Calculated properties

According to PBE, InGaP2 in No. 26 has a volume per atom of 24 A^3/atom.